First-principles data

DFT-HSE06 run on monoclinic HfO2 (P21/c), Nb on Hf's site next to interstitial F, charge -1, spin 1/2, about C1 symmetry, nucleus: O with 3 Hf at 2.16 to 2.28 Å and 1 Nb at 2.18 Å, 2.18 Å from the atom with the most spin finished: ¹⁷O principal hyperfine coupling constant (smallest in magnitude) = 4.43 MHz, ¹⁷O principal hyperfine coupling constant (middle by magnitude) = 5.25 MHz, largest-magnitude principal value of the ¹⁷O hyperfine tensor = -7.57 MHz, core-polarisation term of the isotropic ¹⁷O HFCC = 2.02 MHz